Formula	System	Theory	Remark	Electric quadrupole interaction constant C_Q(⁶⁷Zn) [MHz]
amorphous InGaZnO4	Zn atom (bonded to 4 O; 1.88 Å from the defect) at an O vacancy (charge +2; the missing O was bonded to 2 Ga and 1 Zn; nearest metals Zn at 1.9 Å, Ga at 2.1 Å, Ga at 2.7 Å, In at 3.6 Å and Ga at 3.8 Å)	LAK on r2SCAN geometries	such values missed their lab check; a learned potential made the glass; includes a lasting rearrangement of the glass	-23.4